Simulation summary

| formula | symmetry | functional | result |
|---|---|---|---|
| Hf4GaSi | P4/mcc | r2SCAN meta-GGA | plasma frequency 3.34 eV; rms Fermi velocity 3.70 ×10⁵ m/s; resistivity times mean free path 17.5 ×10⁻¹⁶ Ω m²; lowest plasma frequency 2.92 eV; highest plasma frequency 4.04 eV; resistivity times mean free path along best axis 11.4 ×10⁻¹⁶ Ω m² |
| BaSn₃ | P6₃/mmc, No. 194 | r2SCAN meta-GGA | plasma frequency 5.02 eV; rms Fermi velocity 8.59 ×10⁵ m/s; resistivity times mean free path 18.7 ×10⁻¹⁶ Ω m²; lowest plasma frequency 2.56 eV; highest plasma frequency 7.91 eV; resistivity times mean free path along best axis 8.19 ×10⁻¹⁶ Ω m² |
| NiCu₂Al₃ | P4/mmm, No. 123 | r2SCAN meta-GGA | plasma frequency 6.17 eV; rms Fermi velocity 9.55 ×10⁵ m/s; resistivity times mean free path 12.9 ×10⁻¹⁶ Ω m²; lowest plasma frequency 5.99 eV; highest plasma frequency 6.26 eV; resistivity times mean free path along best axis 12.5 ×10⁻¹⁶ Ω m² |
| MoMn₄Zn | F4̄3m, No. 216 | r2SCAN meta-GGA | plasma frequency 2.60 eV; rms Fermi velocity 2.13 ×10⁵ m/s; resistivity times mean free path 17.0 ×10⁻¹⁶ Ω m² |
| Rh₂IrAl | I4/mmm, No. 139 | r2SCAN meta-GGA | plasma frequency 3.39 eV; rms Fermi velocity 3.60 ×10⁵ m/s; resistivity times mean free path 17.9 ×10⁻¹⁶ Ω m²; lowest plasma frequency 3.38 eV; highest plasma frequency 3.41 eV; resistivity times mean free path along best axis 17.4 ×10⁻¹⁶ Ω m² |
| Au₃SnBi₂ | Cmcm, No. 63 | r²SCAN+rVV10 | plasma frequency 5.83 eV; rms Fermi velocity 8.96 ×10⁵ m/s; resistivity times mean free path 13.8 ×10⁻¹⁶ Ω m²; lowest plasma frequency 5.65 eV; highest plasma frequency 5.97 eV; resistivity times mean free path along best axis 13.2 ×10⁻¹⁶ Ω m² |
| PdPtAuTe4 | Imma | r²SCAN+rVV10 | plasma frequency 2.48 eV; rms Fermi velocity 4.13 ×10⁵ m/s; resistivity times mean free path 35.8 ×10⁻¹⁶ Ω m²; lowest plasma frequency 2.34 eV; highest plasma frequency 2.58 eV; resistivity times mean free path along best axis 32.6 ×10⁻¹⁶ Ω m² |
| LaNb₆Sn₆ | P6/mmm, No. 191 | r2SCAN meta-GGA | plasma frequency 2.25 eV; rms Fermi velocity 4.48 ×10⁵ m/s; resistivity times mean free path 45.0 ×10⁻¹⁶ Ω m²; lowest plasma frequency 1.39 eV; highest plasma frequency 2.58 eV; resistivity times mean free path along best axis 34.8 ×10⁻¹⁶ Ω m² |